1. amorphous In-Ga-Zn oxide (In:Ga:Zn = 2:1:1), O atom (bonded to 2 In and 2 Zn at 1.95 to 2.21 Å), defect-free, quenched sample 5: r²SCAN with semicore states (remark: such values missed their lab check; a learned potential made the glass) C_Q(¹⁷O) 0.94 MHz
2. low-density non-crystalline InGaZnO4 (mass density 5.24 g/cm³), O atom (of a hydroxyl; neighbours Zn at 1.97 Å (which has 4 O), Zn at 2.17 Å (4 O), In at 2.20 Å (5 O); H at 0.970 Å; 0.97 Å from the defect) at interstitial H (charge +1; as a hydroxyl; nearest metals Zn at 2.4 Å, In at 2.6 Å, Zn at 2.6 Å, Zn at 2.8 Å and In at 2.9 Å): HSE06 on r²SCAN geometries (remark: such values missed their lab check; a learned potential made the glass) C_Q(¹⁷O) -6.37 MHz, quadrupolar asymmetry parameter ηQ 0.48